We ran r²SCAN+U on K2NiF4-type K2FeF4 and found that its formation energy is -2.84 eV atom⁻¹.

We ran HSEsol on TlAu3Se2 (P-3m1, #164) and found that its formation energy is -0.13 eV atom⁻¹.

When Ti5Mo2C3N4 (R-3m) is calculated with r²SCAN, the formation energy is -1.29 eV atom⁻¹.

When Ta2Co3Ni (R-3m, #166) is calculated with r²SCAN, the formation energy is -0.14 eV atom⁻¹.